First-principles data

At the RPBE//r2SCAN+rVV10 level, the etch step (*O)3SiH + HF(g) + HF(g) → (*O)2SiHF + *OH + HF(g) (HF breaking the Si-O back bond, with a second HF as the proton's relay) on α-cristobalite SiO2(101) with 4.9 Si-H per nm² (1.63 nm² cell) (remark: not checked against measurements) shows a co-adsorption energy of both molecules before reaction (negative if bound) of -0.26 eV, a reaction energy (from the separated reactants to the separated products) of 0.51 eV, a reaction energy (from the separated reactants to the separated products, at the best site found) of -0.11 eV and a reaction energy (from the separated reactants to the adsorbed products, before desorption) of 0.36 eV.